DFT results

monoclinic Ta₂Ru₂IrCo₃ [C2/m, No. 12] / HSE06 / volume: 13.2 Å³ per atom
cubic VFeSb, (001) in-plane biaxial strain of -2.4%, no out-of-plane cell relaxation / PBEsol / energy relative to the unstrained cell: 25.78 meV/atom / mean in-plane stress, positive in tension: -11.63 GPa
hexagonal La₂Se₂HF [P-6m2, No. 187] / SCAN / electron effective mass: 0.42 electron masses
monoclinic Nb₂TaMo [C2/m, No. 12] / r²SCAN / density: 11.10 g/cm³ / mean distance to the nearest neighbour: 2.767 Å / lattice constant a: 5.533 Å / lattice constant b: 9.198 Å / lattice constant c: 2.893 Å / β of the conventional cell: 109.9 °